Computed values

- monoclinic ZrO2 (#14), Y-F pair (Y_Zr–F_O), charge +1, spin 1/2, on the O site with 3 Zr at a mean 2.09 Å, about C1 symmetry, nucleus: Zr with 7 O at 2.05 to 2.28 Å, 2.18 Å from the atom with the most spin: DFT-HSE06 (remark: the isotropic part is numerically unsure by about 3 MHz; the isotropic part lacks core polarization) principal ⁹¹Zr hyperfine value (smallest in size) 9.42 MHz, principal ⁹¹Zr hyperfine value (middle in size) 10.2 MHz, principal ⁹¹Zr hyperfine value (largest in size) 11.5 MHz